First-principles data

Crystal	Symmetry	Case	Functional	Remark	Substitutional energy [eV]
CdZn5S4Te2	P3m1	Bi_Te defect (site 1 of 2), on 1 of 8 sublattice sites	r2SCAN+rVV10	-	1.82
CaAl2O4	P21/m	Ce substituting for Ca, 1 in 4	HSE06	doubtful: it includes the strain energy of another functional's geometry	1.16
Mo3ReSe8	Imm2	As_Se defect (site 4 of 4), on 1 of 16 sublattice sites	rVV10	-	0.05
niobium monoxide	Pm-3m	Mg_Nb defect, on 1 of 12 sublattice sites	N12	-	0.35
Cd2HgS2Se	Cmc2_1	Al_Hg defect, on 1 of 6 sublattice sites	r2SCAN	-	-1.18
magnesium sesquicarbide	Pnnm	Br_Mg defect, on 1 of 16 sublattice sites	r2SCAN	-	4.05
rhombohedral graphite (carbon)	-	Cl_C defect, on 1 of 64 sublattice sites	rVV10	doubtful: the cell's symmetry or starting geometry may have kept it from a lower structure	8.16
Hf3Ge2	P4/mbm	W substituting for Ge, 1 in 12	optPBE-vdW	doubtful: it includes the strain energy of another functional's geometry	2.77